TiN (titanium mononitride), (001) surface plane, 6.4 Å thick layer; PBE; density of states within about 0.2 eV of the Fermi energy: 0.408 states/eV per atom
Nb2Mo3 [C2/m]; PET-MAD-S 1.6 (machine-learned potential); formation energy per atom: -0.04 eV per atom
CdZn3SeSTe2 [No. 8], substitutional Cl impurity at the S site, 1-in-4 replacement; r2SCAN; ΔE_sub: 1.12 eV
Bi2Sb2SeTe5, neutral Te vacancy (next to 2 Bi and 1 Sb) in a sheet, 20-atom cell; WC (remark: doubtful); ionization energy: 4.76 eV